First-principles data

Task: estimate the transition-state theory with Eckart tunneling on r2SCAN-D4//ωB97X-D3(BJ) result for the gas-phase protolysis RhCp(CO)2 + PH3 → Rh(PH2)(CO)2 + CpH (remark: the same calculation in ωB97M-V missed its lab check on rates).
Answer: log10 k at 100 °C (high-pressure limit, k in cm³ molecule⁻¹ s⁻¹) -26.8, log10 k at 200 °C (high-pressure limit, k in cm³ molecule⁻¹ s⁻¹) -22.8, log10 k at 300 °C (high-pressure limit, k in cm³ molecule⁻¹ s⁻¹) -20.8 and log10 k at 400 °C (high-pressure limit, k in cm³ molecule⁻¹ s⁻¹) -19.6

Q: What does transition-state theory with Eckart tunneling on r2SCAN-D4//ωB97X-D3(BJ) give for the gas-phase ligand exchange Mo((CH3)3CN)2(N(CH3)2)2 + SiH(CH3)3 → MoH((CH3)3CN)2(N(CH3)2) + Si(CH3)3(N(CH3)2) (remark: not checked against measurements)?
A: The log10 k at 100 °C (high-pressure limit, k in cm³ molecule⁻¹ s⁻¹) is -27.2, the log10 k at 200 °C (high-pressure limit, k in cm³ molecule⁻¹ s⁻¹) is -25.1, the log10 k at 300 °C (high-pressure limit, k in cm³ molecule⁻¹ s⁻¹) is -23.7 and the log10 k at 400 °C (high-pressure limit, k in cm³ molecule⁻¹ s⁻¹) is -22.7.

Task: estimate the transition-state theory with Eckart tunneling on PW6B95-D3(BJ)//ωB97X-D3(BJ) result for the gas-phase reaction Ru(cyclo[CHCHCHCHN])(EtCp) + Si(NH2)4 → Ru(cyclo[CHCHCHCHN])(NH2) + Si(NH2)3(cyclo[C(CH2CH3)CHCHCHCH]) (second reactant: a molecular model of an amino group; surface modeled: silicon nitride) (remark: not checked against measurements).
Answer: log10 k at 100 °C (high-pressure limit, k in cm³ molecule⁻¹ s⁻¹) -58.1, log10 k at 200 °C (high-pressure limit, k in cm³ molecule⁻¹ s⁻¹) -47.5, log10 k at 300 °C (high-pressure limit, k in cm³ molecule⁻¹ s⁻¹) -41.5 and log10 k at 400 °C (high-pressure limit, k in cm³ molecule⁻¹ s⁻¹) -37.7

Task: estimate the transition-state theory with Eckart tunneling on ωB97M-V//ωB97X-D3(BJ) result for the gas-phase silylation reaction RuCl4 + SiHCl3 → Ru(SiCl3)Cl3 + HCl (remark: not checked against measurements; a ground state's spin is unsure).
Answer: log10 k at 100 °C (high-pressure limit, k in cm³ molecule⁻¹ s⁻¹) -29.9, log10 k at 200 °C (high-pressure limit, k in cm³ molecule⁻¹ s⁻¹) -26.6, log10 k at 300 °C (high-pressure limit, k in cm³ molecule⁻¹ s⁻¹) -24.5 and log10 k at 400 °C (high-pressure limit, k in cm³ molecule⁻¹ s⁻¹) -22.9

Task: estimate the transition-state theory with Eckart tunneling on PW6B95-D3(BJ)//ωB97X-D3(BJ) result for RuF5 + CH3OH → Ru(CH3O)F4 + HF (gas-phase protonolysis) (remark: the same calculation in ωB97M-V missed its lab check on rates; in ωB97M-V at 300 °C it's limited by collisions, so only an upper bound; overstated, as the saddle lies below the reactants).
Answer: log10 k at 100 °C (high-pressure limit, k in cm³ molecule⁻¹ s⁻¹) -9.4, log10 k at 200 °C (high-pressure limit, k in cm³ molecule⁻¹ s⁻¹) -9.3, log10 k at 300 °C (high-pressure limit, k in cm³ molecule⁻¹ s⁻¹) -9.3 and log10 k at 400 °C (high-pressure limit, k in cm³ molecule⁻¹ s⁻¹) -9.3

Task: estimate the transition-state theory with Eckart tunneling on r2SCAN-D4//ωB97X-D3(BJ) result for Ti(CH3CH(CH3)O)4 + Si2H6 → Ti(CH3CH(CH3)O)3(SiH3) + SiH3OCH(CH3)2 (silylation, gas phase) (remark: not checked against measurements).
Answer: log10 k at 100 °C (high-pressure limit, k in cm³ molecule⁻¹ s⁻¹) -29.4, log10 k at 200 °C (high-pressure limit, k in cm³ molecule⁻¹ s⁻¹) -26.6, log10 k at 300 °C (high-pressure limit, k in cm³ molecule⁻¹ s⁻¹) -24.7 and log10 k at 400 °C (high-pressure limit, k in cm³ molecule⁻¹ s⁻¹) -23.4

Task: estimate the transition-state theory with Eckart tunneling on PW6B95-D3(BJ)//ωB97X-D3(BJ) result for the gas-phase protolysis WF6 + CH3CH2OH → W(CH3CH2O)F5 + HF (remark: the same calculation in ωB97M-V missed its lab check on rates).
Answer: log10 k at 100 °C (high-pressure limit, k in cm³ molecule⁻¹ s⁻¹) -21.7, log10 k at 200 °C (high-pressure limit, k in cm³ molecule⁻¹ s⁻¹) -20.2, log10 k at 300 °C (high-pressure limit, k in cm³ molecule⁻¹ s⁻¹) -19.2 and log10 k at 400 °C (high-pressure limit, k in cm³ molecule⁻¹ s⁻¹) -18.5

Q: What does transition-state theory with Eckart tunneling on PBE0-D3(BJ)//ωB97X-D3(BJ) give for the gas-phase protolysis SiH3N(CH3)2 + CH3CH2OH → SiH3OCH2CH3 + HN(CH3)2 (remark: the same calculation in ωB97M-V missed its lab check on rates)?
A: The log10 k at 100 °C (high-pressure limit, k in cm³ molecule⁻¹ s⁻¹) is -21.7, the log10 k at 200 °C (high-pressure limit, k in cm³ molecule⁻¹ s⁻¹) is -20.4, the log10 k at 300 °C (high-pressure limit, k in cm³ molecule⁻¹ s⁻¹) is -19.5 and the log10 k at 400 °C (high-pressure limit, k in cm³ molecule⁻¹ s⁻¹) is -18.9.

Task: estimate the transition-state theory with Eckart tunneling on PW6B95-D3(BJ)//ωB97X-D3(BJ) result for the gas-phase protolysis SnH3Cl + H2 → SnH4 + HCl (remark: the same calculation in ωB97M-V missed its lab check on rates).
Answer: log10 k at 100 °C (high-pressure limit, k in cm³ molecule⁻¹ s⁻¹) -37.6, log10 k at 200 °C (high-pressure limit, k in cm³ molecule⁻¹ s⁻¹) -32.0, log10 k at 300 °C (high-pressure limit, k in cm³ molecule⁻¹ s⁻¹) -28.4 and log10 k at 400 °C (high-pressure limit, k in cm³ molecule⁻¹ s⁻¹) -25.8

Task: estimate the transition-state theory with Eckart tunneling on PW6B95-D3(BJ)//ωB97X-D3(BJ) result for the gas-phase abstraction Ni(Me-amd)2 + CH3 → Ni(CH3NC(CH2)NCH3)(Me-amd) + CH4 (Me-amd: N,N'-dimethylacetamidinate) (remark: not checked against measurements).
Answer: log10 k at 100 °C (high-pressure limit, k in cm³ molecule⁻¹ s⁻¹) -17.1, log10 k at 200 °C (high-pressure limit, k in cm³ molecule⁻¹ s⁻¹) -16.4, log10 k at 300 °C (high-pressure limit, k in cm³ molecule⁻¹ s⁻¹) -15.9 and log10 k at 400 °C (high-pressure limit, k in cm³ molecule⁻¹ s⁻¹) -15.4

Q: What does transition-state theory with Eckart tunneling on r2SCAN-D4//ωB97X-D3(BJ) give for the gas-phase ligand-exchange reaction Ta(CH3)3Cl2 + GeH4 → TaH(CH3)2Cl2 + GeH3CH3 (remark: not checked against measurements)?
A: The log10 k at 100 °C (high-pressure limit, k in cm³ molecule⁻¹ s⁻¹) is -35.6, the log10 k at 200 °C (high-pressure limit, k in cm³ molecule⁻¹ s⁻¹) is -31.1, the log10 k at 300 °C (high-pressure limit, k in cm³ molecule⁻¹ s⁻¹) is -28.2 and the log10 k at 400 °C (high-pressure limit, k in cm³ molecule⁻¹ s⁻¹) is -26.0.

Q: What does transition-state theory with Eckart tunneling on PW6B95-D3(BJ)//ωB97X-D3(BJ) give for the gas-phase protolysis Ru(acac)2(CO)2 + H2O2 → Ru(acac)(OOH)(CO)2 + Hacac (Hacac: acetylacetone (enol), acac: acetylacetonate) (remark: the same calculation in ωB97M-V missed its lab check on rates; part of the path wasn't followed, so the barrier may be higher)?
A: The log10 k at 100 °C (high-pressure limit, k in cm³ molecule⁻¹ s⁻¹) is -19.7, the log10 k at 200 °C (high-pressure limit, k in cm³ molecule⁻¹ s⁻¹) is -18.1, the log10 k at 300 °C (high-pressure limit, k in cm³ molecule⁻¹ s⁻¹) is -17.4 and the log10 k at 400 °C (high-pressure limit, k in cm³ molecule⁻¹ s⁻¹) is -16.9.

Task: estimate the transition-state theory with Eckart tunneling on PW6B95-D3(BJ)//ωB97X-D3(BJ) result for the gas-phase protolysis WH2Cp2 + HBr → WHCp2Br + H2 (remark: the same calculation in ωB97M-V missed its lab check on rates).
Answer: log10 k at 100 °C (high-pressure limit, k in cm³ molecule⁻¹ s⁻¹) -24.9, log10 k at 200 °C (high-pressure limit, k in cm³ molecule⁻¹ s⁻¹) -22.3, log10 k at 300 °C (high-pressure limit, k in cm³ molecule⁻¹ s⁻¹) -20.6 and log10 k at 400 °C (high-pressure limit, k in cm³ molecule⁻¹ s⁻¹) -19.4

Task: estimate the transition-state theory with Eckart tunneling on PW6B95-D3(BJ)//ωB97X-D3(BJ) result for SiH(CH3)3 + PH3 → CH3SiH(CH3)PH2 + CH4 (gas-phase protonolysis) (remark: the same calculation in ωB97M-V missed its lab check on rates).
Answer: log10 k at 100 °C (high-pressure limit, k in cm³ molecule⁻¹ s⁻¹) -51.0, log10 k at 200 °C (high-pressure limit, k in cm³ molecule⁻¹ s⁻¹) -43.1, log10 k at 300 °C (high-pressure limit, k in cm³ molecule⁻¹ s⁻¹) -37.9 and log10 k at 400 °C (high-pressure limit, k in cm³ molecule⁻¹ s⁻¹) -34.2

Q: What does transition-state theory with Eckart tunneling on PBE0-D3(BJ)//ωB97X-D3(BJ) give for the gas-phase reaction Hf(CH3O)(MeCp)2(CH3) + cyclo[OSiH2OSiH2] → Hf(OSiH2OSiH2(cyclo[C(CH3)CHCHCHCH]))(CH3O)(MeCp)(CH3) (second reactant: a molecular model of a siloxane ring of two Si; surface modeled: silica) (remark: not checked against measurements)?
A: The log10 k at 100 °C (high-pressure limit, k in cm³ molecule⁻¹ s⁻¹) is -23.9, the log10 k at 200 °C (high-pressure limit, k in cm³ molecule⁻¹ s⁻¹) is -22.1, the log10 k at 300 °C (high-pressure limit, k in cm³ molecule⁻¹ s⁻¹) is -20.9 and the log10 k at 400 °C (high-pressure limit, k in cm³ molecule⁻¹ s⁻¹) is -20.0.

Q: What does transition-state theory with Eckart tunneling on CCSD(T)//ωB97X-D3(BJ) give for vapor-phase SiCl2 insertion into a bond of Pt(CH3)2(CO)2 producing Pt(SiCl2CH3)(CH3)(CO)2 (remark: the same calculation in ωB97M-V missed its lab check on rates; overstated, as the saddle lies below the reactants; may be far slower at low pressure; its basis overbinds saddles with such heavy atoms, so the barrier is probably too low)?
A: The log10 k at 100 °C (high-pressure limit, k in cm³ molecule⁻¹ s⁻¹) is -13.9, the log10 k at 200 °C (high-pressure limit, k in cm³ molecule⁻¹ s⁻¹) is -14.2, the log10 k at 300 °C (high-pressure limit, k in cm³ molecule⁻¹ s⁻¹) is -14.4 and the log10 k at 400 °C (high-pressure limit, k in cm³ molecule⁻¹ s⁻¹) is -14.5.

Task: estimate the transition-state theory with Eckart tunneling on ωB97M-V//ωB97X-D3(BJ) result for SiCl(CH3)3 + PH3 → CH3Si(CH3)2PH2 + HCl (gas-phase protonolysis) (remark: this method missed its lab check on rates).
Answer: log10 k at 100 °C (high-pressure limit, k in cm³ molecule⁻¹ s⁻¹) -35.9, log10 k at 200 °C (high-pressure limit, k in cm³ molecule⁻¹ s⁻¹) -31.1, log10 k at 300 °C (high-pressure limit, k in cm³ molecule⁻¹ s⁻¹) -27.9 and log10 k at 400 °C (high-pressure limit, k in cm³ molecule⁻¹ s⁻¹) -25.6

Task: estimate the transition-state theory with Eckart tunneling on r2SCAN-D4//ωB97X-D3(BJ) result for the gas-phase ligand-exchange reaction TaHF4 + SiH4 → TaH2F3 + SiH3F (remark: not checked against measurements).
Answer: log10 k at 100 °C (high-pressure limit, k in cm³ molecule⁻¹ s⁻¹) -24.7, log10 k at 200 °C (high-pressure limit, k in cm³ molecule⁻¹ s⁻¹) -22.3, log10 k at 300 °C (high-pressure limit, k in cm³ molecule⁻¹ s⁻¹) -20.7 and log10 k at 400 °C (high-pressure limit, k in cm³ molecule⁻¹ s⁻¹) -19.6

Task: estimate the transition-state theory with Eckart tunneling on r2SCAN-D4//ωB97X-D3(BJ) result for Ti(CH3)(NH2)Cl2 + NH3 → Ti(CH3)(NH2)2Cl + HCl (gas-phase protonolysis) (remark: the same calculation in ωB97M-V missed its lab check on rates).
Answer: log10 k at 100 °C (high-pressure limit, k in cm³ molecule⁻¹ s⁻¹) -21.5, log10 k at 200 °C (high-pressure limit, k in cm³ molecule⁻¹ s⁻¹) -19.5, log10 k at 300 °C (high-pressure limit, k in cm³ molecule⁻¹ s⁻¹) -18.4 and log10 k at 400 °C (high-pressure limit, k in cm³ molecule⁻¹ s⁻¹) -17.6

Q: What does transition-state theory with Eckart tunneling on ωB97M-V//ωB97X-D3(BJ) give for the gas-phase ligand exchange MoO2(acac)2 + Al(CH3)3 → MoO2(acac)(CH3) + Al(acac)(CH3)2 (acac: acetylacetonate) (remark: not checked against measurements; overstated, as the saddle lies below the reactants)?
A: The log10 k at 100 °C (high-pressure limit, k in cm³ molecule⁻¹ s⁻¹) is -14.8, the log10 k at 200 °C (high-pressure limit, k in cm³ molecule⁻¹ s⁻¹) is -15.1, the log10 k at 300 °C (high-pressure limit, k in cm³ molecule⁻¹ s⁻¹) is -15.2 and the log10 k at 400 °C (high-pressure limit, k in cm³ molecule⁻¹ s⁻¹) is -15.3.

Q: What does transition-state theory with Eckart tunneling on ωB97M-V//ωB97X-D3(BJ) give for the gas-phase ligand exchange NbI5 + SiCl4 → NbClI4 + SiCl3I (remark: not checked against measurements)?
A: The log10 k at 100 °C (high-pressure limit, k in cm³ molecule⁻¹ s⁻¹) is -29.7, the log10 k at 200 °C (high-pressure limit, k in cm³ molecule⁻¹ s⁻¹) is -26.7, the log10 k at 300 °C (high-pressure limit, k in cm³ molecule⁻¹ s⁻¹) is -24.8 and the log10 k at 400 °C (high-pressure limit, k in cm³ molecule⁻¹ s⁻¹) is -23.4.

Q: What does transition-state theory with Eckart tunneling on ωB97M-V//ωB97X-D3(BJ) give for the gas-phase reaction Mo(CH2CHCH2)Cp(CO)2 + SiH(CH3)3 → MoHCp(CO)2 + Si(CH2CHCH2)(CH3)3 (remark: not checked against measurements)?
A: The log10 k at 100 °C (high-pressure limit, k in cm³ molecule⁻¹ s⁻¹) is -39.5, the log10 k at 200 °C (high-pressure limit, k in cm³ molecule⁻¹ s⁻¹) is -34.5, the log10 k at 300 °C (high-pressure limit, k in cm³ molecule⁻¹ s⁻¹) is -31.2 and the log10 k at 400 °C (high-pressure limit, k in cm³ molecule⁻¹ s⁻¹) is -28.8.

Task: estimate the transition-state theory with Eckart tunneling on PBE0-D3(BJ)//ωB97X-D3(BJ) result for the gas-phase ligand-exchange reaction TiH3F + SiH4 → TiH4 + SiH3F (remark: not checked against measurements).
Answer: log10 k at 100 °C (high-pressure limit, k in cm³ molecule⁻¹ s⁻¹) -27.2, log10 k at 200 °C (high-pressure limit, k in cm³ molecule⁻¹ s⁻¹) -23.5, log10 k at 300 °C (high-pressure limit, k in cm³ molecule⁻¹ s⁻¹) -21.1 and log10 k at 400 °C (high-pressure limit, k in cm³ molecule⁻¹ s⁻¹) -19.6

Task: estimate the transition-state theory with Eckart tunneling on PW6B95-D3(BJ)//ωB97X-D3(BJ) result for the gas-phase reaction Rh(C2H4)2(acac) + PH3 → RhH(C2H4)2(acac)(PH2) (acac: acetylacetonate) (remark: the same calculation in ωB97M-V missed its lab check on rates; may be far slower at low pressure).
Answer: log10 k at 100 °C (high-pressure limit, k in cm³ molecule⁻¹ s⁻¹) -22.7, log10 k at 200 °C (high-pressure limit, k in cm³ molecule⁻¹ s⁻¹) -20.8, log10 k at 300 °C (high-pressure limit, k in cm³ molecule⁻¹ s⁻¹) -19.5 and log10 k at 400 °C (high-pressure limit, k in cm³ molecule⁻¹ s⁻¹) -18.6

Task: estimate the transition-state theory with Eckart tunneling on PBE0-D3(BJ)//ωB97X-D3(BJ) result for the gas-phase silylation reaction IrCl3 + SiHCl3 → Ir(SiCl3)Cl2 + HCl (remark: not checked against measurements; overstated, as the saddle lies below the reactants; strong spin-orbit coupling is left out).
Answer: log10 k at 100 °C (high-pressure limit, k in cm³ molecule⁻¹ s⁻¹) -9.6, log10 k at 200 °C (high-pressure limit, k in cm³ molecule⁻¹ s⁻¹) -9.6, log10 k at 300 °C (high-pressure limit, k in cm³ molecule⁻¹ s⁻¹) -9.9 and log10 k at 400 °C (high-pressure limit, k in cm³ molecule⁻¹ s⁻¹) -10.5

Q: What does transition-state theory with Eckart tunneling on PW6B95-D3(BJ)//ωB97X-D3(BJ) give for RhCl3 + CH4 → RhH(CH3)Cl3 (gas phase, oxidative addition) (remark: the same calculation in ωB97M-V missed its lab check on rates; a ground state's spin is unsure; a lower saddle may exist; needs a change of spin, so may be far slower; may be far slower at low pressure; a path in another spin may be far faster)?
A: The triplet-channel log₁₀[k∞(100 °C)/(cm³ molecule⁻¹ s⁻¹)] is -28.1, the triplet-channel log₁₀[k∞(200 °C)/(cm³ molecule⁻¹ s⁻¹)] is -24.7, the triplet-channel log₁₀[k∞(300 °C)/(cm³ molecule⁻¹ s⁻¹)] is -22.4 and the triplet-channel log₁₀[k∞(400 °C)/(cm³ molecule⁻¹ s⁻¹)] is -20.8.

Q: What does transition-state theory with Eckart tunneling on CCSD(T)//ωB97X-D3(BJ) give for the gas-phase protolysis ZrCl3F + HF → ZrCl2F2 + HCl (remark: the same calculation in ωB97M-V missed its lab check on rates; its basis overbinds saddles with such heavy atoms, so the barrier is probably too low)?
A: The log10 k at 100 °C (high-pressure limit, k in cm³ molecule⁻¹ s⁻¹) is -13.5, the log10 k at 200 °C (high-pressure limit, k in cm³ molecule⁻¹ s⁻¹) is -13.4, the log10 k at 300 °C (high-pressure limit, k in cm³ molecule⁻¹ s⁻¹) is -13.3 and the log10 k at 400 °C (high-pressure limit, k in cm³ molecule⁻¹ s⁻¹) is -13.2.

Task: estimate the transition-state theory with Eckart tunneling on ωB97M-V//ωB97X-D3(BJ) result for the gas-phase oxygen transfer RuCl2(CO)2 + N2O → RuOCl2(CO)2 + N2 (remark: this method missed its lab check on rates; a far lower saddle may exist).
Answer: log10 k at 100 °C (high-pressure limit, k in cm³ molecule⁻¹ s⁻¹) -26.4, log10 k at 200 °C (high-pressure limit, k in cm³ molecule⁻¹ s⁻¹) -23.6, log10 k at 300 °C (high-pressure limit, k in cm³ molecule⁻¹ s⁻¹) -21.7 and log10 k at 400 °C (high-pressure limit, k in cm³ molecule⁻¹ s⁻¹) -20.3

Task: estimate the transition-state theory with Eckart tunneling on ωB97M-V//ωB97X-D3(BJ) result for the gas-phase ligand-exchange reaction MoF5 + SiCl4 → MoClF4 + SiCl3F (remark: not checked against measurements).
Answer: log10 k at 100 °C (high-pressure limit, k in cm³ molecule⁻¹ s⁻¹) -19.8, log10 k at 200 °C (high-pressure limit, k in cm³ molecule⁻¹ s⁻¹) -18.8, log10 k at 300 °C (high-pressure limit, k in cm³ molecule⁻¹ s⁻¹) -18.1 and log10 k at 400 °C (high-pressure limit, k in cm³ molecule⁻¹ s⁻¹) -17.6

Task: estimate the transition-state theory with Eckart tunneling on ωB97M-V//ωB97X-D3(BJ) result for the gas-phase ligand exchange Rh(EtCp)(CO)2 + Al(CH3)3 → Rh(CH3)(CO)2 + Al(EtCp)(CH3)2 (remark: not checked against measurements; one step's saddle wasn't found in DFT).
Answer: log10 k at 100 °C (high-pressure limit, k in cm³ molecule⁻¹ s⁻¹) -29.8, log10 k at 200 °C (high-pressure limit, k in cm³ molecule⁻¹ s⁻¹) -25.9, log10 k at 300 °C (high-pressure limit, k in cm³ molecule⁻¹ s⁻¹) -24.0 and log10 k at 400 °C (high-pressure limit, k in cm³ molecule⁻¹ s⁻¹) -22.7

Task: estimate the transition-state theory with Eckart tunneling on PW6B95-D3(BJ)//ωB97X-D3(BJ) result for the gas-phase protolysis Sn(CH3)3Cl + HCl → Sn(CH3)2Cl2 + CH4 (remark: the same calculation in ωB97M-V missed its lab check on rates).
Answer: log10 k at 100 °C (high-pressure limit, k in cm³ molecule⁻¹ s⁻¹) -24.4, log10 k at 200 °C (high-pressure limit, k in cm³ molecule⁻¹ s⁻¹) -22.1, log10 k at 300 °C (high-pressure limit, k in cm³ molecule⁻¹ s⁻¹) -20.6 and log10 k at 400 °C (high-pressure limit, k in cm³ molecule⁻¹ s⁻¹) -19.4

Task: estimate the transition-state theory with Eckart tunneling on PW6B95-D3(BJ)//ωB97X-D3(BJ) result for WOF4 + CH3CH2OH → WO(CH3CH2O)F3 + HF (gas-phase protonolysis) (remark: the same calculation in ωB97M-V missed its lab check on rates; overstated, as the saddle lies below the reactants).
Answer: log10 k at 100 °C (high-pressure limit, k in cm³ molecule⁻¹ s⁻¹) -14.7, log10 k at 200 °C (high-pressure limit, k in cm³ molecule⁻¹ s⁻¹) -14.7, log10 k at 300 °C (high-pressure limit, k in cm³ molecule⁻¹ s⁻¹) -14.6 and log10 k at 400 °C (high-pressure limit, k in cm³ molecule⁻¹ s⁻¹) -14.6